Calculated properties

1. tetragonal yttrium osmium platinum silicide Y2OsPt3Si4 (P-4m2, tetragonal), -2.4% biaxial strain in the (001) plane: DFT (r2SCAN) mean density of states in a window of roughly ±0.2 eV centred on EF 0.316 states/eV per atom, energy difference ΔE with respect to the unstrained lattice 16.74 meV atom⁻¹, ⟨σ∥⟩ (tension positive) -6.593 GPa
2. TiNb5NiPt (Pmm2), +1.5% biaxial strain in the (100) plane, other dimensions held: hybrid DFT (HSE06) mean density of states in a window of roughly ±0.2 eV centred on EF 0.506 states/eV per atom, energy difference ΔE with respect to the unstrained lattice 10.86 meV atom⁻¹, ⟨σ∥⟩ (tension positive) 6.821 GPa